Computed values

At the HSE06 hybrid DFT level, an O atom (bonded to 2 Si at 1.62 Å with an angle of 121°; 6.2 Å into the amorphous SiO2 from the interface) in a stack of orthorhombic HfO2(100) on amorphous SiO2 (remark: one small model of the interface) shows an intrinsic-atomic-orbital (IAO) charge of O (ground state) of -0.92 e.
At the HSE06 hybrid DFT level, an O atom (bonded to 1 Si at 1.64 Å and 2 Hf at 2.10 to 2.40 Å; 1.3 Å into the amorphous SiO2 from the SiO2/HfO2 interface nearest the channel's upper face) in a stack of HfO2/SiO2 on Si(001) (model 2) (remark: one small model of the interface) shows an intrinsic-atomic-orbital (IAO) charge of O (ground state) of -0.87 e.
According to HSE06 hybrid DFT, an O atom (bonded to 2 Al at 1.72 to 1.74 Å with an angle of 149°; 1.6 Å from the defect's centre; 5.1 Å into the amorphous Al2O3 from the interface) at an O vacancy (charge +2; 4.5 Å into the amorphous Al2O3 from the interface) in a stack of Al2O3 on the cation-terminated In0.5Ga0.5As(001) surface (remark: one small model of the interface; the alloy is an ordered stand-in) has an intrinsic-atomic-orbital (IAO) charge of O (ground state) of -0.92 e.
According to HSE06 hybrid DFT, an O atom (bonded to 1 Al at 1.83 Å and 3 Hf at 2.12 to 2.30 Å; 2.6 Å from the defect's centre; 0.6 Å into the amorphous HfO2 from the interface) at an O vacancy (charge -2; 0.5 Å into the amorphous Al2O3 from the interface) in a stack of a-HfO2 on a-Al2O3 (remark: one small model of the interface) has an intrinsic-atomic-orbital (IAO) charge of O (ground state) of -0.79 e.
According to HSE06 hybrid DFT, an O atom (bonded to 3 Hf at 1.94 to 2.09 Å; 5.5 Å into the amorphous HfO2 from the interface) in a stack of HfO2/InAs(001) stack (In-terminated substrate) (remark: one small model of the interface) has an intrinsic-atomic-orbital (IAO) charge of O (ground state) of -0.70 e.
At the HSE06 hybrid DFT level, an O atom (bonded to 2 Ge at 1.76 to 1.79 Å with an angle of 126°; 0.3 Å into the Ge from the interface) in a stack of nitrided GeO2 on Ge(001) (remark: one small model of the interface) shows an intrinsic-atomic-orbital (IAO) charge of O (ground state) of -0.85 e.
At the HSE06 hybrid DFT level, an O atom (bonded to 2 Si at 1.70 to 1.71 Å and 1 Zr at 2.36 Å; 1.4 Å into the amorphous SiO2 from the interface) in a stack of a-Hf0.5Zr0.5O2 on a-SiO2 (remark: one small model of the interface) shows an intrinsic-atomic-orbital (IAO) charge of O (ground state) of -0.89 e.
According to HSE06 hybrid DFT, an O atom (bonded to 2 Si at 1.61 to 1.64 Å with an angle of 153°; 0.4 Å into the amorphous SiO2 from the interface) in a stack of SiO2 on Si(110) (remark: one small model of the interface) has an intrinsic-atomic-orbital (IAO) charge of O (ground state) of -0.91 e.
According to HSE06 hybrid DFT, an O atom (bonded to 2 Si at 1.63 to 1.64 Å with an angle of 139°; 2.6 Å from the defect's centre; 1.4 Å into the amorphous Si4O5N2 from the interface) at an O vacancy (charge 0; 1.3 Å into the amorphous Si4O5N2 from the interface) in a stack of Si4O5N2/Si(001) (remark: one small model of the interface) has an intrinsic-atomic-orbital (IAO) charge of O (ground state) of -0.90 e.
According to HSE06 hybrid DFT, an O atom (bonded to 1 Ga at 1.89 Å, 2 Zn at 2.03 to 2.14 Å and 1 In at 2.10 Å; 2.7 Å into the amorphous InGaZnO4 from the interface) in a stack of amorphous SiO2 on amorphous InGaZnO4 (remark: one small model of the interface) has an intrinsic-atomic-orbital (IAO) charge of O (ground state) of -0.99 e.
At the HSE06 hybrid DFT level, an O atom (bonded to 2 Si at 1.63 to 1.64 Å with an angle of 125°; 3.1 Å from the defect's centre; 2.6 Å into the amorphous SiO2 from the interface at the Si face (0001) of 4H-SiC) at a Si dangling bond (backed by three C) with added F (charge 0; 0.1 Å into the 4H-SiC from the interface at the Si face (0001) of 4H-SiC) in a stack of 4H-SiC/SiO2 heterostructure formed on the polar faces (model no. 2) (remark: one small model of the interface) shows an intrinsic-atomic-orbital (IAO) charge of O (ground state) of -0.91 e.
At the HSE06 hybrid DFT level, an O atom (bonded to 2 Hf at 2.08 Å and 1 La at 2.57 Å; 0.3 Å into the amorphous La2O3 from the interface) in a stack of a-La2O3 on a-HfO2 (remark: one small model of the interface) shows an intrinsic-atomic-orbital (IAO) charge of O (ground state) of -0.80 e.